DFT results

[r²SCAN] alpha-Al2O3 in R-3c, interstitial W, in its lowest form at each charge (remark: the supercell may bias an open shell's anisotropy; not checked against measurements): rate of change of the formation energy with equibiaxial tensile strain in (001), charge +2, Fermi level at the top of the valence band = -340 meV/%, first derivative of the defect formation energy with respect to tensile strain, [100] uniaxial stress, q = +2, Fermi level pinned at the top of the valence band = -120 meV/%
[r²SCAN] monoclinic HfO2, Mn_Hf center, ground-state structure at each charge state q (remark: the supercell may bias an open shell's anisotropy; not checked against measurements): slope of the defect formation energy versus biaxial strain in the (001) plane (tensile positive) for charge state 0 = 173 meV/%, ∂E_form/∂ε for [100] uniaxial loading with free lateral relaxation, tensile strain positive, charge 0 = 26 meV/%
[DD-r2SCAN] InGaZnO4 in #10, W_In–Zn_Ga center, cations ordered, energetically most favourable configuration at each charge (remark: the supercell may bias an open shell's anisotropy; not checked against measurements): rate of change of the formation energy with equibiaxial tensile strain in (001), charge +1, Fermi level at the top of the valence band = 67 meV/%, first derivative of the defect formation energy with respect to tensile strain, [100] uniaxial stress, q = +1, Fermi level pinned at the top of the valence band = 0 meV/%
[r²SCAN] α-quartz SiO2 in #154, substitutional vanadium on the Si site, ground-state structure at each charge state q (remark: the supercell may bias an open shell's anisotropy; not checked against measurements): rate of change of the formation energy with equibiaxial tensile strain in (001), charge -1, Fermi level at the top of the valence band = -68 meV/%, dE_f/dε for uniaxial stress ∥ [100] (ε > 0 in tension, q = -1, EF = E_VBM, min. over orientations) = -43 meV/%, maximum strain derivative of the defect formation energy over orientations, uniaxial tension along [100], charge state -1, Fermi level at the VBM = 1 meV/%
[HSEsol] periclase (MgO), Na_Mg center, ground-state structure at each charge state q (remark: the supercell may bias an open shell's anisotropy; not checked against measurements): slope of the defect formation energy versus biaxial strain in the (001) plane (tensile positive) for charge state 0 = -77 meV/%, rate of change of the formation energy with uniaxial-stress tensile strain along [110], q = 0, lowest value over orientations = -51 meV/%, rate of change of the formation energy with uniaxial-stress tensile strain along [110], q = 0, highest value over orientations = -20 meV/%
[HSE06] HfZrO4 in #7, Al_Hf–C_O center, chemically ordered alloy, most stable configuration at every charge state (remark: the supercell may bias an open shell's anisotropy; not checked against measurements): slope of the defect formation energy versus biaxial strain in the (001) plane (tensile positive) for charge state 0 = -8 meV/%, ∂E_form/∂ε for [100] uniaxial loading with free lateral relaxation, tensile strain positive, charge 0 = 29 meV/%
[r²SCAN] β-Si3N4 in #176, C_Si–P_Si center, ground-state structure at each charge state q (remark: the supercell may bias an open shell's anisotropy; not checked against measurements): slope of the defect formation energy versus biaxial strain in the (001) plane (tensile positive) for charge state 0 = 321 meV/%, rate of change of the formation energy with uniaxial-stress tensile strain along [100], q = 0, lowest value over orientations = 72 meV/%, rate of change of the formation energy with uniaxial-stress tensile strain along [100], q = 0, highest value over orientations = 128 meV/%
[r²SCAN] rutile GeO2 in #136, Mo_Ge center, ground-state structure at each charge state q (remark: the supercell may bias an open shell's anisotropy; not checked against measurements): slope of the defect formation energy versus biaxial strain in the (001) plane (tensile positive) for charge state 0 = -82 meV/%, ∂E_form/∂ε for [100] uniaxial loading with free lateral relaxation, tensile strain positive, charge 0 = -22 meV/%
[r²SCAN] monoclinic ZrO2, C_O–N_O center, ground-state structure at each charge state q (remark: the supercell may bias an open shell's anisotropy; not checked against measurements): rate of change of the formation energy with equibiaxial tensile strain in (001), charge +2, Fermi level at the top of the valence band = -37 meV/%, first derivative of the defect formation energy with respect to tensile strain, [100] uniaxial stress, q = +2, Fermi level pinned at the top of the valence band = 9 meV/%
[r²SCAN] β-Ga2O3 in #12, Hg_Ga center, ground-state structure at each charge state q (remark: the supercell may bias an open shell's anisotropy; not checked against measurements): slope of the defect formation energy versus biaxial strain in the (001) plane (tensile positive) for charge state 0 = -195 meV/%, ∂E_form/∂ε for [100] uniaxial loading with free lateral relaxation, tensile strain positive, charge 0 = -13 meV/%